Simulation summary

When a (010) film of La2OS2 (about 8 Å thick (on the ordered crystal's own axes), with Se for the outermost S) is calculated with r²SCAN, the computed VBM–CBM gap is 1.97 eV.
When the U<sub>2</sub>N<sub>2</sub>Te(101) surface [I4/mmm] (film thickness 11.0 Å) is calculated with HSE06 (remark: doubtful), the computed VBM–CBM gap is 1.31 eV.
When the Cu<sub>2</sub>Al(001) surface [I4<sub>1</sub>/amd] (film thickness 16.7 Å) is calculated with HISS, the computed VBM–CBM gap is 0.00 eV.
We ran HISS on YScIr [Pnma] and found that its computed VBM–CBM gap is 0.00 eV.
We ran HSE06 on UMoC<sub>2</sub> [Pnma] and found that its computed VBM–CBM gap is 0.00 eV.
We ran PBEsol on the Zr<sub>5</sub>In(100) surface [Cmmm] (film thickness 8.8 Å) and found that its computed VBM–CBM gap is 0.00 eV.
When the CaB<sub>2</sub>C<sub>2</sub>(100) surface [I4/mcm] (film thickness 5.3 Å) is calculated with HSE12, the computed VBM–CBM gap is 2.94 eV.
We ran N12-SX on the MgH<sub>2</sub>OCl<sub>2</sub>(100) surface [Pnma] (film thickness 8.8 Å) and found that its computed VBM–CBM gap is 6.18 eV.